Calculated properties

1. Al₅Ag₃ (space group Amm2, #38): r2SCAN hyperbolic window width 0.00 eV, mean ε2 over 800–2500 nm (interband only, no Drude term) 76
2. Cs2AuBr (space group P4/mmm): HSE06 calculated minimum vertical gap between the valence and conduction bands 3.20 eV, calculated band gap with SOC 2.65 eV, calculated lowest direct energy gap with spin–orbit effects 2.89 eV
3. BaRhBiAs (space group P4/nmm): r2SCAN+rVV10 modulus of the Rh atomic spin moment with SO coupling 0.45 μB, net spin moment with SOC 0.61 μB per formula unit
4. Nb₂MnTe₆ (space group C2/m, #12): r2SCAN+rVV10 Mn 3d partial density of states at the Fermi level per eV per Mn atom 0.17, Nb 4d partial density of states at the Fermi level per eV per Nb atom 0.90, Te 5s partial density of states at the Fermi level per eV per Te atom 0.010, Te 5p partial density of states at the Fermi level per eV per Te atom 0.27